Experimentally, Al2O3 (phase not stated) has a mean surface energy of 0.905 J/m² (polycrystal). At the rigid-ion Morse (force field) level, the theta-Al₂O₃(100) surface (11.5 Å film) shows a γ_surf of 1.72 J m-2.
According to PBE, rhombohedral Ba6 Bi1 Na2 O12 Sb1 (R3̄) has a calculated bandgap of 2.35 eV.
According to PBE+D3(BJ), Sb substituting for Se (site 2 of 2) in Ti2VS4Se2 (P3m1) (1 in 8) has a density of states within about 0.4 eV of the Fermi energy of 0.454 states/eV per atom, a DOS spin polarization near E_F of 21.62 %, a net μ_spin per cell of 3.967 μ_B and a highest spin moment of any atom of 0.963 μ_B.
At the PBE+D3(BJ) level, a two-dimensional crystal of rhombohedral ordered In₀.₅Ga₀.₅S (R3m) (3 layers) shows a hole conductivity effective mass (directional harmonic mean) of 3.313 mₑ.
At the PBE level, Ge substituting for Si (site 1 of 2) in TiPtSi2 (Pmn21) (6.25% Ge) shows a density of states within about 0.4 eV of the Fermi energy of 0.427 states/eV per atom.
At the r²SCAN level, substitutional In on the Si site (site 2 of 2) in orthorhombic Ni1 Pd1 Si2 (Pmn2₁) (1 in 16) shows a ΔE_sub of 0.53 eV.
According to r²SCAN, the rhombohedral ordered Hg₀.₅Mg₀.₅Te(112̄0) surface (R3m) (6.9 Å film) has a VBM depth below vacuum of 5.47 eV.
At the LDA level, Bi substituting for Te (site 3 of 4) in hexagonal GeSb4Te7 (P-3m1) (1 in 21) shows a calculated ε(lowest unoccupied) − ε(highest occupied) of 0.000 eV.
According to HSE06@PBE, the (11-20) surface of Mg3STe2 (P3m1) (6.5 Å film) has a CBM depth below vacuum of 2.97 eV.
At the r²SCAN level, a neutral Li interstitial defect in cristobalite-like BPO₄ (30-atom cell) shows a largest displacement magnitude among host-lattice atoms of 0.084 Å.
At the PBE level, Co substituting for Pd in PtPdSi (I-4m2) (1 in 8) (remark: doubtful: it includes the strain energy of another functional's geometry) shows a ΔE_sub of 0.42 eV.
According to r²SCAN, the tetragonal Au2 Sc1(100) surface (I4/mmm) (5.3 Å film) has a density of states within about 0.2 eV of the Fermi energy of 0.688 states/eV per atom.
According to PBEsol, tetragonal Ba4 Fe1 O12 Ta2 Ti1 (I4/mmm) has a V/N of 13.2 Å3/atom.
According to PBE, substitutional Cd on the Li site in cubic Li1 Pt2 (Fd3̄m) (1 in 8) has a ΔE_sub of 0.50 eV.
At the optB86b-vdW level, the cubic Ni1 Si1 V1(110) surface (F4̄3m) (9.6 Å film) (remark: doubtful) shows a density of states within about 0.2 eV of the Fermi energy of 0.745 states/eV per atom.
According to PBEsol, the trigonal ordered Mg₀.₂₅Zn₀.₇₅O(112̄0) surface (P3m1) (8.1 Å film) has a mean distance to the closest neighbouring atom of 1.922 Å, a geometric slab thickness excluding atomic radii of 6.550 Å and a minimum nearest-neighbour distance of 1.857 Å.